Simulation summary

Be in P6_3/mmc, neutral N interstitial defect, 36 atoms/cell; DFT-PBE; D(E) averaged from about 0.4 eV below to about 0.4 eV above EF 0.100 states/eV per atom
NbNO (110) in I4_1md, 7.0 Å thin film; DFT-PBE; surface energy per unit area 1.33 J m⁻²
FeIrAl2 in Fm-3m, Zn-for-Al substitution, 6.25% Zn doping; DFT-PBEsol (remark: doubtful); D(E) averaged from about 0.4 eV below to about 0.4 eV above EF 0.664 states/eV per atom; DOS spin polarization near EF -40.91 %
Zr4CN3 (010) in C2/m, 8.1 Å thin film; DFT-PBEsol; surface energy per unit area 3.07 J m⁻²
GeSb2Se4 in R-3m, (11-20) surface, 7.6 Å film; DFT-r2SCAN; VBM depth below vacuum 4.96 eV
TiGe2O6 in C2/c; DFT-r2SCAN; unit cell dimension a 9.974 Å; unit-cell parameter b 8.902 Å; c-axis lattice parameter 5.563 Å; crystallographic density Dx 4.133 g/cm³; average nearest-neighbor distance 1.756 Å; conventional unit cell angle β 109.8 degrees
BPS4 in I222, neutral missing P atom, 36-atom supercell at +2.4% equibiaxial strain parallel to (001), pure elements as reservoirs; DFT (LDA) (remark: doubtful: it includes the strain energy of another functional's geometry); defect formation energy 2.81 eV
BSb in F-43m; RPBE; formation energy 0.36 eV per atom
BiS2 (001) in C2/m, 22.0 Å thin film; PBE0@PBE; calculated direct band gap 2.707 eV
NiCuSe2S2 in P2/m; DFT-PBEsol; average volume per atom 16.7 Å^3/atom
AlScGaN3 (110) in I4mm, 4.3 Å thin film; DFT-PBEsol; surface energy per unit area 1.10 J m⁻²
Pd2Pt4Ge3 in Amm2; PET-OMat-S (machine-learned potential); bulk modulus B 169 GPa
Mo, (110) film, about 9 Å thick, with Fe for the outermost Mo; DFT-PBE; D(E) averaged from about 0.2 eV below to about 0.2 eV above EF 1.040 states/eV per atom; DOS spin polarization near EF -20.74 %; max. atomic spin moment ms 2.558 μ_B
ordered Ta0.5Nb0.5Co2 in F-43m, Hf-for-Ta substitution, 1 in every 4 substituted; DFT-PBE (remark: doubtful: the average over energy may be far from the value at the Fermi level itself, and can even change the other way); DOS spin polarization near EF -8.48 %
SrCaSi in Pnma; DFT-PBE; formation energy -0.45 eV per atom
rock-salt CdS, Au-for-Cd substitution, 1 in every 16 substituted; DFT-r2SCAN; substitution energy E_sub 2.09 eV
SnSi2Ge3 in P2, Al-for-Si substitution (site 1 of 3), 1 in every 8 substituted; PET-OMat-S (machine-learned potential); substitution energy E_sub -0.05 eV
MoReS3Se in Pm; PBE+D3(BJ); formation energy -0.64 eV per atom
beta-quartz BeF2; DFT-PBEsol; electron effective mass m* 0.67 m_0
Li2BiSbO6 in R3; vdW-DF-cx; bulk modulus B 72 GPa
hcp Ru (10-10), 11.6 Å thin film; PET-OMAD-S (machine-learned potential); surface energy per unit area 3.19 J m⁻²
YPtGa3 in I-4m2, neutral missing Ga atom (4-fold site), 25-atom cell, μi = μi(pure element); PET-MAD-S 1.6 (machine-learned potential); defect formation energy 0.16 eV
WGeSi in Ibam, (100) surface, 12.0 Å film; DFT (LDA); calculated band gap 0.00 eV
GeSi2C3 in P3m1, Ga substituting for Si (3-fold site), 1 in 8; DFT-PBE; unit cell dimension a 3.157 Å; c-axis lattice parameter 8.030 Å; ⟨d⟩ from the doped site to its 3 NNs 2.051 Å; volume change per atom 1.272 %